Simulation summary

According to HSE06 ΔSCF on r2SCAN geometries, an O atom (neighbours Ga at 1.87 Å (which has 4 O), In at 2.02 Å (4 O), Zn at 2.17 Å (4 O); 1.84 Å from the defect) at an O vacancy (charge +2; the missing O was bonded to 1 In, 2 Ga and 1 Zn; nearest metals Ga at 1.9 Å, Ga at 2.0 Å, Zn at 2.1 Å, In at 2.5 Å and Zn at 3.7 Å) in a-InGaZnO₄ (low density, 5.24 g/cc) (remark: not checked against measurements; a learned potential made the glass; includes a lasting rearrangement of the glass; without the cell's charged background, about 0.2 eV higher per unit of positive charge) has a core-level O 1s binding-energy shift (relative to its element's mean in the defect-free film) of -0.08 eV. At the HSE06 ΔSCF on r2SCAN geometries level, V_Hf-V_O in zircon-type hafnium(IV) silicate (charge -2, atom: O with 2 Si at 1.65 to 1.76 Å and 1 Hf at 2.31 Å, 4.2 Å from the defect) (remark: such values missed their lab check) shows a core-level O 1s binding-energy shift (relative to the perfect crystal) of 0.97 eV.